Computed values

a single Sb adatom on Al(100) was studied in DFT-PBEsol (remark: the same calculation in r2SCAN+rVV10 missed its lab check on barriers), where its hopping diffusion barrier E_hop along the lowest-barrier direction equals 0.684 eV.